| compound | symmetry | method | bulk modulus B0 [GPa] |
|---|---|---|---|
| NaNiAsO4 | R-3 | r²SCAN+U | 79 |
| PbAs2O6 | C2/c | DFT (r2SCAN) | 37 |
| MnUO4 | Pbcn | DFT (r2SCAN) | 160 |
| CsSeS | P-1 | r²SCAN+rVV10 | 14 |
| Ba2ZnTaO6 | Fm-3m | DFT (r2SCAN) | 126 |
| Ni3(BO3)2 kotoite | - | r²SCAN+U | 168 |
| Ca2ZrSnN4 | P2/c | r²SCAN+D3 | 166 |
| AgMn2Si2Te6 | P-31c | DFT (r2SCAN) | 40 |
| AgPH2 | P3121 | DFT (r2SCAN) | 10 |
| GeWO4 | P213 | DFT (r2SCAN) | 13 |
| SrPoO3 | R-3 | DFT (r2SCAN) | 52 |
| VP2O7 | P-1 | DFT (r2SCAN) | 69 |